Simulation summary

At the TPSS level, Mo₃S₂Se₄ (Cm) (remark: doubtful: it includes the strain energy of another functional's geometry) shows an energy of formation of -0.73 eV/atom.
At the rev-vdW-DF2 level, Hf4AlC3 (P63/mmc) shows a density of states within about 0.4 eV of the Fermi level of 0.212 states/eV per atom.
According to DFT (PBEsol), the UIr₂Ge₂ (1 0 0) surface (P4/nmm) (4.1 Å film) (remark: not the ground state) has a density of states within about 0.2 eV of the Fermi level of 1.409 states/eV per atom and a spin polarisation near the Fermi level of 61.34 %.
According to DFT (PBEsol), a Br-for-I substitution in a sheet of thorium nitride iodide (ThNI) (12.5% Br) has an ionization energy of 5.86 eV.